DFT results

Co1 Sc1 Si2 Zr1 (space group C2/m, #12); MACE-MPA-0 (machine-learned potential); lowest optical phonon at the zone centre (negative if imaginary) 110.8 cm⁻¹